Calculated properties

| formula | space group | case | method | remark | formation enthalpy [eV] |
|---|---|---|---|---|---|
| Hf4SnS7Se3 | P3m1 | neutral Hf vacancy (site 4 of 4), 45-atom cell, from the pure elements | r2SCAN+D3(BJ) | - | 8.41 |
| ordered Cd0.25Zn0.75S0.75Te0.25 | Cm, No. 8 | neutral tellurium self-interstitial, 32-atom simulation cell, with respect to the elemental phases | r²SCAN | - | 2.14 |
| CaAg6Al6 | C2/m, No. 12 | neutral calcium antisite on the silver site (site 1 of 3), 26-atom simulation cell, with respect to the elemental phases | r2SCAN+SOC | doubtful: it includes the strain energy of another functional's geometry | -1.05 |
| HfWRuC | P-6m2 | neutral W vacancy, 32-atom cell, from the pure elements | r2SCAN+SOC | - | 3.52 |
| V5P3 | P6_3/mcm, No. 193 | neutral vanadium vacancy defect (15-fold site), 32-atom simulation cell, P-rich chemical potentials | r2SCAN+D3(BJ) | - | 0.57 |
| Ba2Pd3AgIn4 | C222, No. 21 | neutral barium vacancy defect, 30-atom simulation cell, with respect to the elemental phases | SevenNet-l3i5 (machine-learned potential) | doubtful: it relaxed to a cell whose proportions differ from the given one's by over 8% | 2.41 |
| CaFeIrP2 | I-4m2 | neutral P vacancy, 25-atom cell, from the pure elements | GGA-PBEsol | - | 3.07 |
| Nb3V2CN4 | P3m1 | neutral Nb-on-V antisite (next to 3 C and 3 N), 40-atom cell, from the pure elements | HSE | doubtful: it includes the strain energy of another functional's geometry | -0.26 |